crystal & symmetry & functional & result \\
\hline
cubic ZnAl3 & Pm-3m & r2SCAN meta-GGA & average QTAIM charge of Zn -0.62 e; average QTAIM charge of Al 0.21 e \\
monoclinic NaSO2 & P2/c & r2SCAN meta-GGA & average QTAIM charge of Na 0.90 e; average QTAIM charge of S 1.87 e; average QTAIM charge of O -1.38 e \\
cubic Ti2WCu & Fm-3m & r2SCAN meta-GGA & average QTAIM charge of Ti 1.21 e; average QTAIM charge of W -1.53 e; average QTAIM charge of Cu -0.89 e \\
Pb2UO2(TeO3)3 & P21/c & r2SCAN meta-GGA & average QTAIM charge of Pb 1.48 e; average QTAIM charge of U 3.07 e; average QTAIM charge of Te 2.36 e; average QTAIM charge of O -1.19 e \\
tetragonal Sn4As2P & I-42m & r²SCAN+rVV10 & average QTAIM charge of Sn 0.57 e; average QTAIM charge of As -0.70 e; average QTAIM charge of P -0.90 e \\
LaScGa3 & Cmcm & r2SCAN meta-GGA & average QTAIM charge of La 1.43 e; average QTAIM charge of Sc 1.52 e; average QTAIM charge of Ga -0.98 e \\
monoclinic barium trimolybdate & P21/c & r2SCAN meta-GGA & average QTAIM charge of Ba 1.73 e; average QTAIM charge of Mo 2.82 e; average QTAIM charge of O -1.02 e \\
tetragonal VGeSb & P4/nmm & r2SCAN meta-GGA & average QTAIM charge of V 0.91 e; average QTAIM charge of Ge -0.43 e; average QTAIM charge of Sb -0.49 e \\
cubic La2Bi2O7 & Fd-3m & r2SCAN meta-GGA & average QTAIM charge of La 2.19 e; average QTAIM charge of Bi 2.22 e; average QTAIM charge of O -1.26 e \\
chalcopyrite silver gallium selenide & I-42d & r²SCAN+rVV10 & average QTAIM charge of Ag 0.34 e; average QTAIM charge of Ga 1.09 e; average QTAIM charge of Se -0.71 e \\
hexagonal Ti4GeSbN2 & P-6m2 & r2SCAN meta-GGA & average QTAIM charge of Ti 1.48 e; average QTAIM charge of Ge -1.09 e; average QTAIM charge of Sb -0.96 e; average QTAIM charge of N -1.93 e \\
TiZn5 & Cmmm & r2SCAN meta-GGA & average QTAIM charge of Ti 1.21 e; average QTAIM charge of Zn -0.24 e \\
ZrNb2P & Cmcm & r2SCAN meta-GGA & average QTAIM charge of Zr 1.24 e; average QTAIM charge of Nb 0.27 e; average QTAIM charge of P -1.79 e \\
tetragonal LaYCu2O2S2 & P4mm & r2SCAN meta-GGA & average QTAIM charge of La 2.03 e; average QTAIM charge of Y 2.17 e; average QTAIM charge of Cu 0.43 e; average QTAIM charge of O -1.37 e; average QTAIM charge of S -1.16 e \\
monoclinic ScZrFe2Si2C & Cm & r2SCAN meta-GGA & average QTAIM charge of Sc 1.62 e; average QTAIM charge of Zr 1.70 e; average QTAIM charge of Fe -0.29 e; average QTAIM charge of Si -0.63 e; average QTAIM charge of C -1.48 e \\
orthorhombic LaY2S4 & Cmcm & r2SCAN meta-GGA & average QTAIM charge of La 1.84 e; average QTAIM charge of Y 1.93 e; average QTAIM charge of S -1.43 e \\
CuNi2Te4 & Fd-3m & r2SCAN meta-GGA & average QTAIM charge of Cu 0.15 e; average QTAIM charge of Ni 0.13 e; average QTAIM charge of Te -0.11 e \\
trigonal PtCuZn & P3m1 & r2SCAN meta-GGA & average QTAIM charge of Pt -0.69 e; average QTAIM charge of Cu 0.19 e; average QTAIM charge of Zn 0.50 e \\
tetragonal NiIrSb & P4/nmm & r2SCAN meta-GGA & average QTAIM charge of Ni -0.01 e; average QTAIM charge of Ir -0.56 e; average QTAIM charge of Sb 0.57 e \\
trigonal NaLiCdTe2 & P3m1 & r²SCAN+rVV10 & average QTAIM charge of Na 0.85 e; average QTAIM charge of Li 0.88 e; average QTAIM charge of Cd 0.55 e; average QTAIM charge of Te -1.14 e \\
FrZnGaF6 & Imma & r2SCAN meta-GGA & average QTAIM charge of Fr 0.96 e; average QTAIM charge of Zn 1.54 e; average QTAIM charge of Ga 2.21 e; average QTAIM charge of F -0.78 e \\
C12H9Br2IN2Zn & P-1 & r²SCAN+rVV10 & average QTAIM charge of N -1.35 e; average QTAIM charge of H 0.10 e; average QTAIM charge of Zn 1.10 e; average QTAIM charge of C 0.15 e; average QTAIM charge of I 0.14 e; average QTAIM charge of Br -0.61 e \\
alpha-MoO3 & Pnma & r²SCAN+rVV10 & average QTAIM charge of Mo 2.81 e; average QTAIM charge of O -0.94 e \\
tetragonal Cs5AuPoO2 & P4/mmm & r²SCAN+rVV10 & average QTAIM charge of Cs 0.76 e; average QTAIM charge of Au 0.06 e; average QTAIM charge of Po -1.39 e; average QTAIM charge of O -1.23 e \\
triclinic C18H14N4 & P-1 & r²SCAN+rVV10 & average QTAIM charge of C 0.23 e; average QTAIM charge of H 0.07 e; average QTAIM charge of N -1.29 e \\
hexagonal Sn6SiO8 & P63mc & r2SCAN meta-GGA & average QTAIM charge of Sn 1.37 e; average QTAIM charge of Si 3.29 e; average QTAIM charge of O -1.44 e \\
tetragonal NiGaAl4 & I41/amd & r2SCAN meta-GGA & average QTAIM charge of Ni -3.79 e; average QTAIM charge of Ga -2.59 e; average QTAIM charge of Al 1.60 e \\
rhombohedral LaTa2Fe9 & R-3m & r2SCAN meta-GGA & average QTAIM charge of La 1.26 e; average QTAIM charge of Ta 0.86 e; average QTAIM charge of Fe -0.33 e \\
Ba3In2Ga2Ge4 & P-3m1 & r2SCAN meta-GGA & average QTAIM charge of Ba 1.23 e; average QTAIM charge of In 0.36 e; average QTAIM charge of Ga -0.29 e; average QTAIM charge of Ge -0.96 e \\
SrB2O(OH)6·2H2O & P-1 & r²SCAN+rVV10 & average QTAIM charge of Sr 1.68 e; average QTAIM charge of H 0.63 e; average QTAIM charge of B 2.44 e; average QTAIM charge of O -1.42 e \\
monoclinic KCoTaSe3 & P21/m & r2SCAN meta-GGA & average QTAIM charge of K 0.81 e; average QTAIM charge of Co 0.31 e; average QTAIM charge of Ta 1.73 e; average QTAIM charge of Se -0.95 e \\
Ta2NbFe8Al & P3m1 & r2SCAN meta-GGA & average QTAIM charge of Ta 0.84 e; average QTAIM charge of Nb 0.92 e; average QTAIM charge of Fe -0.45 e; average QTAIM charge of Al 1.04 e \\